Calculated properties

PBE0-D3(BJ)//ωB97X-D3(BJ) predicts that the gas-phase dissociative electron attachment e⁻ + MePO3H2 → PO(OH)2⁻ + CH3 (parent molecule: methylphosphonic acid) (remark: not checked against measurements) has a thermodynamic energy threshold E_thr at 0 K of 1.64 eV.

B2GP-PLYP-D3(BJ)//ωB97X-D3(BJ) predicts that the gas-phase dissociative ionization e⁻ + AlMe2(NMe3) → AlMe2⁺ + NMe3 + 2 e⁻ (remark: not checked against measurements) has a thermodynamic energy threshold E_thr at 0 K of 7.11 eV.

ωB97M-V//ωB97X-D3(BJ) predicts that the electron-induced loss of a singly charged oxygen cation from gas-phase TaOCl leaving neutral TaCl and 2 free electrons (remark: not checked against measurements; a ground state's spin is unsure; spin-contaminated; lacks the spin-orbit correction) has a thermodynamic energy threshold E_thr at 0 K of 21.80 eV.

PBE0-D3(BJ)//ωB97X-D3(BJ) predicts that the process e⁻ + ZrCl₂(NH₂) → ZrCl₂⁻ + NH₂ (DEA, gas phase) (remark: not checked against measurements) has a thermodynamic energy threshold E_thr at 0 K of 3.18 eV.

ωB97M-V//ωB97X-D3(BJ) gives dissociative ionization of gaseous Cu(CO) to Cu + CO⁺ + 2 e⁻ by electron impact (remark: not checked against measurements) a thermodynamic energy threshold E_thr at 0 K of 14.54 eV.

PBE0-D3(BJ)//ωB97X-D3(BJ) predicts that the gas-phase dissociative ionization e⁻ + WHCl2 → WCl2⁺ + H + 2 e⁻ (remark: not checked against measurements) has a thermodynamic energy threshold E_thr at 0 K of 10.90 eV.

PBE0-D3(BJ)//ωB97X-D3(BJ) gives the gas-phase electron-impact dissociative ionization e + SnF₂(NH₂)₂ → SnF(NH₂)₂⁺ + F + 2e (remark: not checked against measurements) a thermodynamic energy threshold E_thr at 0 K of 12.29 eV.

CCSD(T)//ωB97X-D3(BJ) gives the gas-phase dissociative ionization e⁻ + EtPO3H2 → PO(OH)2⁺ + C2H5 + 2 e⁻ (parent molecule: ethylphosphonic acid) (remark: not checked against measurements) a thermodynamic energy threshold E_thr at 0 K of 11.96 eV.